2H-SiC (P6₃mc) by HSE06 → calculated band gap Eg 3.17 eV [measured: band gap = 3.2 eV (2H)]
Hg3Bi2Sb2 (R3m) by r2SCAN+D4 → ρ 9.84 g/cm3, energy relative to the most stable decomposition products 35 meV atom⁻¹, electronic density of states at the Fermi level N(EF) 0.27 per eV per atom
monoclinic Hf₃SnO₁₈As₄ (Cm) by HSE06 → calculated band gap Eg 5.07 eV
orthorhombic Al₆Ni₉Si₁₀ (Imm2) by r2SCAN → modulus of elasticity in shear 90 GPa, E 228 GPa
cubic Al₂PtLi (Fm3̄m), (111) face, differently terminated by r2SCAN → E_surf 1.28 J m⁻²
tetragonal Sn₅Pt₈Th₁₀ (P4/mbm) by r2SCAN → E_f -1.09 eV per atom
chalcopyrite MgSiAs₂ (I4̄2d) by r2SCAN → orientationally averaged coefficient of linear thermal expansion αL at 300 K from fully quasiharmonic r²SCAN calculations 5.1 10⁻⁶/K, percentage of the positive CTE contribution offset by negative-Grüneisen modes at 300 K (r2SCAN) 21 %, minimum eigenvalue of the thermal expansion tensor at T = 300 K calculated with r2SCAN -2.8 10⁻⁶/K, maximum coefficient of linear thermal expansion in any direction at 300 K (r2SCAN) 8.9 10⁻⁶/K
orthorhombic Ba₂SiO₄ (Pnma) by HSE06 → net magnetic moment μ 0.00 μB per atom
perovskite-type TiAgO₂F by r2SCAN → ρ 5.98 g/cm3, energy relative to the most stable decomposition products 99 meV atom⁻¹, E_coh 5.20 eV per atom
Ce3Pd2O8 (I4/mmm) by HSE06 → calculated band gap Eg 1.90 eV
cubic MgRbBO₃ (P2₁3), gap: HSE06, wavelength: 589, thickness: 500 by r2SCAN with independent particles and HSE06's gap → polarization anisotropy of the absorption onset 0.00 eV, abs. coeff. (589 nm) 0.00 per μm, maximum theoretical power conversion efficiency (PCE) of a solar absorber layer 500 nm thick 0.0 %, independent-particle electronic dielectric constant 2.47, Abbe number Vd 72.0
monoclinic Nb₆Ta₃CuBa₆Rb₂O₃₀ (P2/m) by HSE06 → calculated band gap Eg 2.36 eV
trigonal Nb₃C₂HS (P3̄m1) by r2SCAN → E_f -0.70 eV per atom
hexagonal AuBaC₄ (P6/mmm) by r2SCAN+rVV10 → volume 16.4 A^3/atom
tetragonal TlRu₂As₂ (I4/mmm) by r2SCAN → net magnetic moment μ 0.00 μB per atom
Pt2Si (I4/mmm), (001) surface by r2SCAN+rVV10 → work function Φ 5.11 eV [measured: Pt2Si (I4/mmm): work function = 5.6 eV (approximate mid-value of reported values)]
hexagonal WSeS (P6̄m2) by r2SCAN → net magnetic moment μ 0.00 μB per atom
trigonal SnHgAg₂Te₄ (P3m1) by r2SCAN+rVV10 → bulk modulus K 50 GPa
rhombohedral Cu₃S₈ (R3̄) by r2SCAN+rVV10 → ⟨γ⟩_Wulff 0.36 J m⁻², fractional area of the dominant set of symmetry-equivalent faces on the Wulff polyhedron 56 %, flatness of the Wulff construction 1, elongation of the Wulff shape 1.39, degree of sphericity of the equilibrium crystal habit 0.88, 5 nm particle formation energy -0.043 eV per atom
orthorhombic HfCuKSe₃ (Cmcm) by HSE06 → volume 24.4 A^3/atom
monoclinic AsPS₃ (P2₁/c) by r2SCAN+rVV10 → ρ 2.90 g/cm3, energy relative to the most stable decomposition products 38 meV atom⁻¹, E_coh 3.34 eV per atom
trigonal Cu₂HfAs₂ (P3̄m1), (0001) face by r2SCAN → work function Φ 4.88 eV
hexagonal Os₃WZrY (P6₃mc), (112̄0) face by r2SCAN → work function Φ 3.86 eV
tetragonal Mo₂PbSrO₈ (I4̄) by r2SCAN+rVV10 → stabilisation energy of the self-trapped hole relative to the delocalised hole 0.29 eV, position of the hole polaron level relative to the valence band edge 1.01 eV